{"compound": "Pd2Au", "space_group": "#15", "method": "r2SCAN+SOC", "volume [Å³/atom]": 16}
{"compound": "YFe2Zn", "space_group": "#160", "method": "DFT (PBEsol)", "volumetric mass density [g/cc]": 6.690, "average nearest-neighbor distance [Å]": 2.492, "cell length a [Å]": 3.941, "lattice parameter c [Å]": 14.72, "mean bond length between the Fe site and its 6 nearest neighbours [Å]": 2.378}